Pt3Pd2 intermetallic [#12]; PET-OMAD-S (machine-learned potential); bulk modulus 241 GPa
ordered InAl0.5Ga0.5S3 [#146], substitutional Sn impurity at the In site (site 1 of 2), 1 in 6; DFT-PBEsol; cell length a 6.348 Å; cell length c 16.97 Å; average distance from the dopant site to its 6 nearest neighbors 2.664 Å; ΔV/V (per-atom volumes) 0.819 %
TiAu3 [I4/mmm], (100) surface, 8.5 Å film; revPBE; electronic density of states near the Fermi level (within about 0.2 eV) 0.741 states/eV per atom; spin polarization near the Fermi level 17.34 %; maximum local spin moment 0.346 μB
scandium yttrium gallium nitride Sc6YGaN8 [#2]; SevenNet-0 (machine-learned potential); GH 96.52 GPa; VRH-averaged elastic modulus E 248.6 GPa; highest Gamma-point phonon wavenumber of the calculated cell 683.1 1/cm; Sc3YN4–Sc3GaN4 mixing energy (C2/m endmembers as reference) 10.78 meV/atom; Poisson's ratio from the Hill-averaged bulk and shear moduli 0.288; longitudinal wave velocity of the polycrystalline aggregate 8.244 km/s
cesium rubidium tin bromide CsRbSnBr6 [#216], (110)-oriented surface, 11.8 Å film; DFT-PBE; surface energy σ 0.07 J m⁻²
ordered SnS1.25Se0.75 [#6], neutral vacancy on the Se sublattice (site 2 of 3), 24-atom cell, from the pure elements; PBE+D3(BJ); E_f 1.27 eV
ordered In0.75Ga0.25P [#8], (010)-oriented surface, 6.1 Å film; DFT-PBEsol; IP 5.25 eV
BiTaSe4 [Cm]; DFT (LDA) (remark: doubtful: it includes the strain energy of another functional's geometry); ΔEf -0.41 eV per atom
Sr2Pt2Cd intermetallic [#71], (100)-oriented surface, 4.5 Å film; DFT (LDA); electronic density of states near the Fermi level (within about 0.2 eV) 0.388 states/eV per atom
ordered In0.2Ga0.8P0.6As0.4 [#8], (010)-oriented surface, 5.9 Å film; PET-OMAD-S (machine-learned potential); surface energy σ 0.75 J m⁻²
ordered K0.4Na0.6Br [#139], substitutional Rb impurity at the K site, 1 in 10; r²SCAN+D4 (remark: doubtful: it includes the strain energy of another functional's geometry); ΔE_sub 0.17 eV
1T-hafnium disulfide [#164], substitutional Br impurity at the S site, under -3% of biaxial strain in the (0001) plane, 1 in 18; PBE+D3(BJ); ΔE_sub 0.15 eV